{"formula": "MoO(CH₂CHCH₂) on Mo(321)", "xc": "rev-vdW-DF2", "minimum Mo(ads)-Mo(surf) bond distance [Å]": 2.48, "d(C_ads–Mo_surf), shortest [Å]": 2.17, "d(H_ads–Mo_surf), shortest [Å]": 2.15, "d(O_ads–Mo_surf), shortest [Å]": 2.01, "length of the Mo–C bond in the adsorbed state [Å]": 2.26, "r_max(C–C), adsorbate-internal bonds [Å]": 1.51}